Simulation summary

When a pair of substitutional molybdenum (replacing ruthenium) and interstitial carbon atoms in hexagonal Ru (ruthenium metal) (P63/mmc) (3.60 Å pair in a 96-site cell, 2 host atoms common to both first shells, C–Ru coordination number 6) is calculated with r2SCAN meta-GGA, the shortest C-Ru distance is 2.00 Å.